{"formula": "TaMoCoRh", "sg": "Pmmm", "xc": "PET-OMat-S (machine-learned potential)", "mean atomic volume [Å3/atom]": 14.5}
{"formula": "monoclinic Y6AsPTe4", "sg": "No. 11", "case": "2:2 superlattice", "xc": "DFT-r2SCAN", "mean atomic volume [Å3/atom]": 27.4}
{"formula": "cubic V6GaIr", "sg": "No. 210", "case": "2:2 superlattice", "xc": "MACE-MPA-0 (machine-learned potential)", "mean atomic volume [Å3/atom]": 13.5}
{"formula": "CsCl-type rhodium aluminide", "xc": "DFT-r2SCAN", "mean atomic volume [Å3/atom]": 13.2}